DFT results

When an F atom (in HF, which has no bond to the surface; bonded to H; accepting an H bond from O, donating an H bond to O) of reacted atomic F (turned into HF (with H from the slab, with no bond to the surface)) on hydroxylated α-Al2O3(0001), with 15.3 bridging OH per nm² (coverage 0.73 per nm²) is calculated with PBEsol ΔSCF on r²SCAN+rVV10 geometries (remark: its lab check passed, but had no case like this; other products may be lower), the F 1s BE (vs. E_vac of the adsorbate-free surface, one-point calibration to experiment) is 689.35 eV. When an F atom (bonded to Mo; F-Mo 1.86 Å) of intact adsorbed MoF6 on hydroxylated β-Ga2O3(010), with 5.8 terminal OH and 5.8 bridging OH per nm² (coverage 0.73 per nm²) is calculated with r²SCAN ΔSCF on r²SCAN+rVV10 geometries (remark: its lab check passed, but had no case like this; at best metastable, as a reacted form is lower; a bond of the surface opens; less sure, as electrons probably drifted into a level that the hole pulls down), the F 1s BE (vs. E_vac of the adsorbate-free surface, one-point calibration to experiment) is 690.02 eV. We ran HSE06 ΔSCF on r²SCAN+rVV10 geometries on a surface F atom (bonded to Hf; accepting an H bond from N; 1.7 Å below the adsorbate-free surface's top heavy atom) beside intact adsorbed N2H4 on amorphous HfO2 surface with F at an areal density of 6.7 atoms/nm² (coverage = 0.84/nm2) (remark: its lab check passed, but had no case like this; one small patch, and a learned potential made the glass; the surface is metastable, as it has a lower form; a bond of the surface opens) and found that its F 1s BE (vs. E_vac of the adsorbate-free surface, one-point calibration to experiment) is 690.76 eV. We ran r²SCAN ΔSCF on r²SCAN+rVV10 geometries on an F atom (bonded to C; one of 3 alike) of intact adsorbed CF3COOH on clean (101) face of TiO2 in the anatase structure (coverage = 0.86/nm2) (remark: its lab check passed, but had no case like this) and found that its F 1s BE (vs. E_vac of the adsorbate-free surface, one-point calibration to experiment) is 693.68 eV.